Computed values

| Compound | Space group | Method | Elastic shear modulus [GPa] | Elastic modulus (E) [GPa] | experiment |
|---|---|---|---|---|---|
| lithium holmium yttrium telluride (Li2HoYTe4) | P2/m | r2SCAN+rVV10 | 25 | 62 | - |
| Ba-Ti-Bi compound Ba4TiBi4 | C2/c | r2SCAN+rVV10 | 15 | 38 | - |
| silver aluminum sulfide (Ag3Al5S9) | C2 | r2SCAN+rVV10 | 21 | 55 | - |
| potassium gallium ruthenium oxide (KGa2RuO6) | Cmcm | r2SCAN+rVV10 | 34 | 87 | - |
| thallium tantalum fluoride (TlTaF8) | P-1 | r2SCAN+rVV10 | 14 | 35 | - |
| BaZr4Re3Bi | P4/nmm | DFT (PBEsol) | 37 | 95 | - |
| zinc sulfide (ZnS) | P6_422 | r2SCAN meta-GGA | 44 | 113 | ZnS (phase not stated): shear modulus = 31 GPa (polycrystal, 298 K), Young's modulus = 75 GPa (polycrystal, CVD) |
| yttrium zirconium nitride (Y4Zr3N8) | P4_132 | r2SCAN meta-GGA | 118 | 288 | - |
| lithium vanadium fluoride (Li2VF6) | R-3 | r2SCAN+rVV10 | 13 | 33 | - |
| EuWO4 | I41/a | r2SCAN meta-GGA | 37 | 95 | - |
| ScTiTa2C3N | P4/nmm | r2SCAN meta-GGA | 212 | 508 | - |
| Zn2As2O7 | C2/c | r2SCAN meta-GGA | 41 | 106 | - |